## production of PF3⁻ plus Fe(CO)4 by dissociative attachment of a free electron to vapor-phase Fe(CO)4(PF3)
ωB97M-V//ωB97X-D3(BJ) results
remark: not checked against measurements; the double hybrid and the other functionals disagree; a ground state's spin is unsure
0 K thermochemical threshold energy: 1.77 eV

## gas-phase ion-pair formation e⁻ + ScCl2(OSiMe3) → ScCl(OSiMe3)⁺ (rearranged) + Cl⁻ + e⁻
B2GP-PLYP-D3(BJ)//ωB97X-D3(BJ) results
remark: not checked against measurements
0 K thermochemical threshold energy: 7.83 eV

## dipolar dissociation (DD) of an isolated BCl2(NiPr2) molecule by electron impact to give BCl2⁻ and isomerized NiPr2⁺
PBE0-D3(BJ)//ωB97X-D3(BJ) results
remark: not checked against measurements
0 K thermochemical threshold energy: 8.52 eV

## the gas-phase dissociative electron attachment e⁻ + SbMe2(NiPr2) → SbMe2 + NiPr2⁻
B2GP-PLYP-D3(BJ)//ωB97X-D3(BJ) results
remark: not checked against measurements
0 K thermochemical threshold energy: 1.48 eV

## gas-phase dissociative electron attachment e⁻ + Cu(acac)(NMe3) → Cu(acac)⁻ + NMe3, acac: acetylacetonato
PBE0-D3(BJ)//ωB97X-D3(BJ) results
remark: not checked against measurements
0 K thermochemical threshold energy: 0.86 eV

## the gas-phase ion-pair formation e⁻ + IrH(chd) → Ir(chd)⁺ + H⁻ + e⁻, chd: 1,3-cyclohexadiene
CCSD(T)//ωB97X-D3(BJ) results
remark: not checked against measurements; some of this molecule's thresholds have a large triples correction
0 K thermochemical threshold energy: 9.12 eV

## gas-phase dissociative ionization e⁻ + InMe(NMe2) → InMe + NMe2⁺ (rearranged) + 2 e⁻
PBE0-D3(BJ)//ωB97X-D3(BJ) results
remark: not checked against measurements
0 K thermochemical threshold energy: 6.91 eV

## the gas-phase ion-pair formation e⁻ + Ti(C5Me5)H3 → TiH3⁻ + C5Me5⁺ + e⁻
B2GP-PLYP-D3(BJ)//ωB97X-D3(BJ) results
remark: not checked against measurements
0 K thermochemical threshold energy: 9.89 eV

## gas-phase dissociative electron attachment e⁻ + YH(NMe2)2 → YH(NMe2) + NMe2⁻
r²SCAN-D4//ωB97X-D3(BJ) results
remark: not checked against measurements
0 K thermochemical threshold energy: 3.08 eV

## the gas-phase dissociative electron attachment e⁻ + WF5(NiPr2) → WF4(NiPr2)⁻ + F
r²SCAN-D4//ωB97X-D3(BJ) results
remark: not checked against measurements
0 K thermochemical threshold energy: 3.62 eV

## gas-phase ion-pair formation e⁻ + LaCp2Br → LaCp2⁺ + Br⁻ + e⁻
PBE0-D3(BJ)//ωB97X-D3(BJ) results
remark: not checked against measurements
0 K thermochemical threshold energy: 6.07 eV

## gas-phase dissociative electron attachment e⁻ + SeCl(NEt2) → Se(NEt2)⁻ + Cl
r²SCAN-D4//ωB97X-D3(BJ) results
remark: not checked against measurements
0 K thermochemical threshold energy: 1.17 eV

## gas-phase dissociative electron attachment e⁻ + AsH(NEtMe)2 → AsH(NEtMe) + NEtMe⁻
PBE0-D3(BJ)//ωB97X-D3(BJ) results
remark: not checked against measurements
0 K thermochemical threshold energy: 1.66 eV